Calculated properties

| Crystal | Symmetry | Case | Functional | Remark | Result |
|---|---|---|---|---|---|
| BaLuAgS3 | Cmcm | +1% biaxial strain in the (001) plane, other dimensions held | PBEsol | - | hole mass (harmonic mean over directions) 0.520 m_e |
| Si4CSn3 | Pmm2 | +2% biaxial strain parallel to (001) | GFN1-xTB (tight binding) | - | volume 22 Å³ per atom |
| Cr3Mo3Si2 | R-3 | +2% uniaxial strain along [1-100] | CHGNet 0.3.0 (machine-learned potential) | - | energy relative to the unstrained cell 2.419 meV/atom; uniaxial stress, positive in tension 2.800 GPa |
| AlCuNiAg | Pmmm | - | PET-OMat-S (machine-learned potential) | - | shear modulus (Hill average) 50.63 GPa; Young's modulus (Hill average) 135.0 GPa; Poisson's ratio (Hill average) 0.334; longitudinal speed of sound in a polycrystal 5.055 km/s; transverse speed of sound in a polycrystal 2.527 km/s; elastic Debye temperature 354.8 K |
| alpha-HgS | - | -1.5% biaxial strain parallel to (11-20) | SevenNet-0+D3(BJ) (machine-learned potential) | - | energy relative to the unstrained cell 1.728 meV/atom; mean in-plane stress, positive in tension -0.773 GPa |
| BiLuSr2O6 | C2/m | - | HSE06 | - | lattice constant a 10.18 Å; lattice constant b 5.916 Å; lattice constant c 5.928 Å; density 7.458 g/cm³; mean distance to the nearest neighbour 2.180 Å; β of the conventional cell 125.2 ° |
| Ga4InHgSe8 | P-42m | - | PBEsol | - | density of states within about 0.4 eV of the Fermi level 0.284 states/eV per atom; shear modulus (Hill average) 10.57 GPa; Young's modulus (Hill average) 28.48 GPa; elastic constant C11 42.62 GPa; elastic constant C12 26.77 GPa; elastic constant C13 25.75 GPa |
| GaHg2PtGd4 | Pmmm | - | PBEsol | - | longest distance from Gd to its first shell of neighbours 3.632 Å |
| CuAg6 | R-3 | - | HSE06 | - | elastic constant C33 147.8 GPa; elastic constant C44 18.43 GPa; Poisson's ratio (Hill average) 0.401; longitudinal speed of sound in a polycrystal 3.434 km/s; transverse speed of sound in a polycrystal 1.395 km/s; elastic Debye temperature 183.0 K |
| LuY3S4Te2 | P1 | C2 ordering | PET-OMAD-S+D3(BJ) (machine-learned potential) | - | volume 27 Å³ per atom |
| YCo2Ge2 | I4/mmm | - | r2SCAN+rVV10 | - | formation energy -0.6 eV per atom |
| BiCsCl6 | R-3m | - | HSE06 | - | lattice constant a 7.185 Å; lattice constant c 19.57 Å; density 3.157 g/cm³; mean distance to the nearest neighbour 2.670 Å |
| C6H28N6S6Pb2 | P-1 | - | r2SCAN | doubtful: the cell isn't fully relaxed | transverse speed of sound in a polycrystal 1.567 km/s; elastic Debye temperature 231.9 K |
| Sn4CuPt3Ba2 | P-4m2 | - | PBEsol | - | formation energy -0.7 eV per atom |
| InNi2CoSb | P-6m2 | uniaxially strained by +1.5% along [1-100] | OFR2 | - | calculated band gap 0.0 eV |
| Ga7AlTeSe7 | P3m1 | at 1 GPa | PET-OMAD-S+D3(BJ) (machine-learned potential) | - | volume 23 Å³ per atom |